1. Al diffusion along the Σ17 (410)[001] symmetric tilt grain boundary in fcc Cu: RPBE (remark: the same calculation in r2SCAN missed its lab check) total activation energy for diffusion along [001] 0.54 eV
2. diffusion of Ge along the Σ9 (221)[1$\bar{1}$0] symmetric tilt grain boundary of fcc Al: RPBE (remark: the same calculation in r2SCAN missed its lab check) total activation energy for diffusion along [1$\bar{1}$0] 0.61 eV, total activation energy for diffusion along [11$\bar{4}$] 0.76 eV, activation energy in the easiest direction minus the bulk value -0.52 eV, lowest grain-boundary diffusion activation energy relative to bulk, including the segregation energy -0.75 eV
3. Si in bcc Mo (lattice diffusion): GGA-PBEsol (remark: the same calculation in r2SCAN missed its lab check) activation energy for diffusion (including any defect formation energy) 4.07 eV
4. Ag grain-boundary self-diffusion along the Σ9(221)[1$\bar{1}$0] symmetric tilt boundary of fcc Ag: GGA-PBEsol (remark: the same calculation in r2SCAN missed its lab check) total activation energy for diffusion along [1$\bar{1}$0] 0.80 eV, total activation energy for diffusion along [11$\bar{4}$] 0.80 eV
5. diffusive transport of hydrogen in the bulk of ruthenium: r2SCAN meta-GGA (remark: this method missed its lab check) activation energy for diffusion (including any defect formation energy) 0.52 eV
6. H diffusion along the Σ11 (113)[1-10] symmetric tilt grain boundary in fcc Rh: GGA-PBEsol (remark: the same calculation in r2SCAN missed its lab check) total activation energy for diffusion along [1$\bar{1}$0] 0.41 eV, total activation energy for diffusion along [33$\bar{2}$] 0.52 eV, activation energy in the easiest direction minus the bulk value -0.08 eV, lowest grain-boundary diffusion activation energy relative to bulk, including the segregation energy -0.26 eV